Calculated properties

- V2MoTe6 in C2/m: r2SCAN+rVV10 plasma frequency 1.13 eV, rms Fermi velocity 2.08 ×10⁵ m/s, resistivity times mean free path 91.7 ×10⁻¹⁶ Ω m², lowest plasma frequency 0.92 eV, highest plasma frequency 1.34 eV, resistivity times mean free path along best axis 69.1 ×10⁻¹⁶ Ω m²
- Au1 In4 Rh1 Sr2 in Amm2: r2SCAN plasma frequency 3.85 eV, rms Fermi velocity 5.80 ×10⁵ m/s, resistivity times mean free path 20.7 ×10⁻¹⁶ Ω m², lowest plasma frequency 3.20 eV, highest plasma frequency 4.18 eV, resistivity times mean free path along best axis 17.9 ×10⁻¹⁶ Ω m²
- Ag1 Au1 Pd3 Sr1 in P-6m2: r2SCAN plasma frequency 3.95 eV, rms Fermi velocity 5.78 ×10⁵ m/s, resistivity times mean free path 19.6 ×10⁻¹⁶ Ω m², lowest plasma frequency 3.54 eV, highest plasma frequency 4.67 eV, resistivity times mean free path along best axis 17.4 ×10⁻¹⁶ Ω m²
- NiAs-type IrSn: r2SCAN plasma frequency 6.42 eV, rms Fermi velocity 9.18 ×10⁵ m/s, resistivity times mean free path 11.3 ×10⁻¹⁶ Ω m², lowest plasma frequency 5.32 eV, highest plasma frequency 6.91 eV, resistivity times mean free path along best axis 10.1 ×10⁻¹⁶ Ω m²
- Au1 Te4 Y5 in I4/m: r2SCAN+rVV10 plasma frequency 1.65 eV, rms Fermi velocity 3.20 ×10⁵ m/s, resistivity times mean free path 61.3 ×10⁻¹⁶ Ω m², lowest plasma frequency 1.44 eV, highest plasma frequency 1.75 eV, resistivity times mean free path along best axis 57.2 ×10⁻¹⁶ Ω m²
- CuAuZn3 in Cmcm: r2SCAN plasma frequency 8.18 eV, rms Fermi velocity 12.4 ×10⁵ m/s, resistivity times mean free path 9.42 ×10⁻¹⁶ Ω m², lowest plasma frequency 8.05 eV, highest plasma frequency 8.35 eV, resistivity times mean free path along best axis 9.07 ×10⁻¹⁶ Ω m²
- La1 S8 Ti4 in R-3m: r2SCAN plasma frequency 2.76 eV, rms Fermi velocity 3.58 ×10⁵ m/s, resistivity times mean free path 24.5 ×10⁻¹⁶ Ω m², lowest plasma frequency 0.86 eV, highest plasma frequency 3.33 eV, resistivity times mean free path along best axis 16.9 ×10⁻¹⁶ Ω m²
- LiV2B6 in P6/mmm: r2SCAN plasma frequency 4.20 eV, rms Fermi velocity 4.28 ×10⁵ m/s, resistivity times mean free path 12.6 ×10⁻¹⁶ Ω m², lowest plasma frequency 2.96 eV, highest plasma frequency 4.70 eV, resistivity times mean free path along best axis 10.3 ×10⁻¹⁶ Ω m²
- Cr1 Rh2 Sn1 in I4/mmm: r2SCAN plasma frequency 2.59 eV, rms Fermi velocity 2.63 ×10⁵ m/s, resistivity times mean free path 24.6 ×10⁻¹⁶ Ω m², lowest plasma frequency 2.11 eV, highest plasma frequency 3.36 eV, resistivity times mean free path along best axis 19.9 ×10⁻¹⁶ Ω m²
- Hf5 Sb2 V1 in I4/mcm: r2SCAN plasma frequency 3.08 eV, rms Fermi velocity 3.14 ×10⁵ m/s, resistivity times mean free path 18.0 ×10⁻¹⁶ Ω m², lowest plasma frequency 2.24 eV, highest plasma frequency 4.29 eV, resistivity times mean free path along best axis 10.1 ×10⁻¹⁶ Ω m²
- Co5 Pt1 in P4/mmm: r2SCAN plasma frequency 6.77 eV, rms Fermi velocity 5.15 ×10⁵ m/s, resistivity times mean free path 7.21 ×10⁻¹⁶ Ω m², lowest plasma frequency 6.11 eV, highest plasma frequency 7.07 eV, resistivity times mean free path along best axis 6.06 ×10⁻¹⁶ Ω m²
- Pt3 Rh2 Ta1 in Fddd: r2SCAN plasma frequency 3.50 eV, rms Fermi velocity 2.88 ×10⁵ m/s, resistivity times mean free path 13.5 ×10⁻¹⁶ Ω m², lowest plasma frequency 2.97 eV, highest plasma frequency 4.26 eV, resistivity times mean free path along best axis 10.5 ×10⁻¹⁶ Ω m²